Computed values

We ran r²SCAN on tetragonal Sr2Cr3As2O2 [I4/mmm, #139] and found that its modulus of rigidity (G) is 55.2 GPa, its Young's modulus is 133 GPa, its Poisson ratio (ν) is 0.21, its density ρ is 5.57 g/cc, its bulk modulus (K) is 68.2 GPa and its elastic anisotropy index Aᵁ is 0.84. When tetragonal Na4Pb [I4/m, #87] is calculated with r²SCAN, the CIELAB lightness L* is 78, the a* (CIELAB colour) is 1, the CIELAB b* is -1 and the chroma C* is 1. We ran r²SCAN on tetragonal CoNi9Ga2 [P4/mmm, #123] and found that its Bader partial charge averaged over Co sites is 0.25 e, its Bader partial charge averaged over Ni sites is -0.13 e and its Bader partial charge averaged over Ga sites is 0.45 e. When CaC18 [P-62m] is calculated with r²SCAN+rVV10, the electronic density of states at the Fermi level N(EF) is 0.13 per eV per atom.